{"compound": "orthorhombic Sr2MgBi2", "space_group": "Cmc21", "system": "(100) slab, 9.7 Å thick film", "method": "DFT-r2SCAN", "specific surface energy [J/m^2]": 0.73}
{"compound": "rhombohedral ordered In0.5Al0.5Se", "space_group": "R3m", "method": "PET-OMat-S (machine-learned potential)", "K0 [GPa]": 46}